First-principles data

double perovskite La2LiO6Ta
functional: DFT-HSE06
computed energy band gap: 5.6 eV

monoclinic O6Pb2Si (C2/c, monoclinic)
functional: DFT-HSE06
computed energy band gap: 1.3 eV

ScInTe3 (Cmc21), start: r²SCAN
functional: GW (G0W0 from r2SCAN)
computed energy band gap: 1.6 eV

tetragonal BaO5PtY2 (P4/mbm, tetragonal)
functional: DFT-HSE06
computed energy band gap: 4.1 eV

rhombohedral BiHf15O56Y16 (R-3m, rhombohedral)
functional: DFT-r2SCAN
computed energy band gap: 0.4 eV

tetragonal CuMn31N32 (I4/mmm, tetragonal)
functional: DFT-r2SCAN
computed energy band gap: 0.0 eV

triclinic AsO48Sr24W7 (P-1, triclinic)
functional: r2SCANh
computed energy band gap: 1.1 eV

monoclinic Lu6MgO32Ta8Zr (C2, monoclinic), spin-paired calculation
functional: r2SCANh
computed energy band gap: 5.6 eV

SmOF (R-3m)
functional: DFT-HSE06
remark: 4f levels left out
computed energy band gap: 6.2 eV

monoclinic F2KMg2NaO10Si4 (C2, monoclinic)
functional: DFT-HSE06
computed energy band gap: 7.3 eV

cubic BaO3Ti (Pm-3m, cubic)
functional: DFT-HSE06
computed energy band gap: 3.2 eV
measured: band gap = 3.41 eV (thermal gap from high-temperature equilibrium conductivity (above 600 C), conductivity minimum vs PO2)

hexagonal Sn3Ti5 (P6_3/mcm, hexagonal)
functional: r2SCAN+rVV10
computed energy band gap: 0.0 eV

hexagonal Hf4N2Zn (P6_3/mmc, hexagonal)
functional: DFT-r2SCAN
computed energy band gap: 0.0 eV

monoclinic Mg3O6W (P2_1/c, monoclinic)
functional: DFT-HSE06
computed energy band gap: 4.7 eV

rhombohedral CaO3Ti (R-3, rhombohedral)
functional: DFT-HSE06
computed energy band gap: 5.4 eV
measured: CaO3Ti (Pnma): band gap = 3.49 eV

ZnGaPS (R3m)
functional: evGW0
computed energy band gap: 3.1 eV